Computed values

According to r2SCAN+rVV10 with HSE06 band edges, Rh(110) on BeSiN<sub>2</sub>(010) (remark: this method failed a lab check: a barrier's change between two metals on one substrate) has an E<sub>c</sub> − E<sub>F</sub> at the interface of 3.88 eV and an E<sub>F</sub> − E<sub>v</sub> at the interface of 2.62 eV.

According to r2SCAN+rVV10 with HSE06 band edges, Pd(100) on CaGeN<sub>2</sub>(001) (remark: this method failed a lab check: a barrier's change between two metals on one substrate) has an E<sub>c</sub> − E<sub>F</sub> at the interface of 2.61 eV and an E<sub>F</sub> − E<sub>v</sub> at the interface of 1.40 eV.

According to r2SCAN+rVV10 with HSE06 band edges, Ni<sub>3</sub>Sn<sub>4</sub>(001) on Cu<sub>2</sub>ZnGeTe<sub>4</sub>(001) (remark: this method failed a lab check: a barrier's change between two metals on one substrate) has an E<sub>c</sub> − E<sub>F</sub> at the interface of 0.144 eV and an E<sub>F</sub> − E<sub>v</sub> at the interface of 0.245 eV.

At the r2SCAN+rVV10 with HSE06 band edges level, Cu(111) on Ca<sub>3</sub>SiO(100) (remark: this method failed a lab check: a barrier's change between two metals on one substrate) shows an E<sub>c</sub> − E<sub>F</sub> at the interface of 0.882 eV and an E<sub>F</sub> − E<sub>v</sub> at the interface of -0.329 eV.

At the r2SCAN+rVV10 with HSE06 band edges level, V(110) on tetragonal ZrO<sub>2</sub>(100), lattice match 2 (remark: this method failed a lab check: a barrier's change between two metals on one substrate) shows an E<sub>c</sub> − E<sub>F</sub> at the interface of 0.893 eV and an E<sub>F</sub> − E<sub>v</sub> at the interface of 4.80 eV.

At the r2SCAN+rVV10 with HSE06 band edges level, R-3m Y2C(0001) on P3121 Te(10-10) (remark: this method failed a lab check: a barrier's change between two metals on one substrate) shows an E<sub>c</sub> − E<sub>F</sub> at the interface of 0.481 eV and an E<sub>F</sub> − E<sub>v</sub> at the interface of -0.0696 eV.

According to r2SCAN+rVV10 with HSE06 band edges, Zn(10-10) on InTaO<sub>4</sub>(010) (remark: this method failed a lab check: a barrier's change between two metals on one substrate) has an E<sub>c</sub> − E<sub>F</sub> at the interface of 1.52 eV and an E<sub>F</sub> − E<sub>v</sub> at the interface of 3.84 eV.

According to r2SCAN+rVV10 with HSE06 band edges, YSi(111) on BaGeO<sub>3</sub>(001) (remark: this method failed a lab check: a barrier's change between two metals on one substrate) has an E<sub>c</sub> − E<sub>F</sub> at the interface of 0.550 eV and an E<sub>F</sub> − E<sub>v</sub> at the interface of 4.95 eV.

According to r2SCAN+rVV10 with HSE06 band edges, CrSb(10-10) on Si<sub>3</sub>Ge(210) [diamond structure (310)] (remark: this method failed a lab check: a barrier's change between two metals on one substrate) has an E<sub>c</sub> − E<sub>F</sub> at the interface of 0.499 eV and an E<sub>F</sub> − E<sub>v</sub> at the interface of 0.326 eV.

According to r2SCAN+rVV10 with HSE06 band edges, Ta(100) on tetragonal HfO<sub>2</sub>(001) (remark: this method failed a lab check: a barrier's change between two metals on one substrate) has an E<sub>c</sub> − E<sub>F</sub> at the interface of 1.78 eV and an E<sub>F</sub> − E<sub>v</sub> at the interface of 4.53 eV.

According to r2SCAN with HSE06 band edges, a Na/CdTe(001) stack (remark: this method failed a lab check: a barrier's change between two contacts on one III–V crystal; this method failed a lab check: a barrier's change between two nitrides or other such compounds on Si or Ge) has an E<sub>c</sub> − E<sub>F</sub> at the interface of -0.470 eV and an E<sub>F</sub> − E<sub>v</sub> at the interface of 1.71 eV.

At the r2SCAN+rVV10 with HSE06 band edges level, Co<sub>2</sub>FeGa(110) on PrScO<sub>3</sub>(001), lattice match 2 (remark: this method failed a lab check: a barrier's change between two metals on one substrate; 4f levels left out) shows an E<sub>c</sub> − E<sub>F</sub> at the interface of 2.58 eV and an E<sub>F</sub> − E<sub>v</sub> at the interface of 3.48 eV.